compound	symmetry	functional	remark	formation energy from the elements [eV atom⁻¹]
AgPd2Y4	R-3m	BEEF-vdW	doubtful: it includes the strain energy of another functional's geometry	-0.51
SeSn2Te	Pmc2_1	SCAN+rVV10	-	-0.29